First-principles data

crystal  space group  functional  formation energy referenced to the I-42m phases of AuCuGa2Te4 and AuCuGa2Se4 [meV per atom]
AuCuGa2TeSe3  Cm  r2SCAN+SOC  10.99